[dielectric-dependent range-separated hybrid r2SCAN] substitutional defect Sb_Ga in an unsupported GaS sheet one monolayer thick (remark: such values missed their lab check): (+2/+1) level relative to the valence band maximum = 0.91 eV, (+2/+1) level's depth below the conduction band minimum = 3.38 eV, (+2/+1) charge transition level relative to the vacuum level = -6.42 eV, (+1/0) level relative to the valence band maximum = 1.55 eV, donor ionization energy (+1/0) = 2.74 eV, (+1/0) charge transition level relative to the vacuum level = -5.78 eV
[optB88-vdW//rev-vdW-DF2] surface reaction CNH(ads) → NH(ads) + C(ads) on Si-terminated C49-TiSi2(021) (indexed with a < c < b) (remark: the same calculation in rev-vdW-DF2 missed its lab check): forward barrier Ea,fwd, referenced to the adsorbed reactant = 0.67 eV